Calculated properties

formula; symmetry; theory; remark; ΔE (vs. Pmm2 phase) [meV/atom]
Pb2ZrTiO6; P4mm; DFT-LDA; doubtful: it includes the strain energy of another functional's geometry; -10.94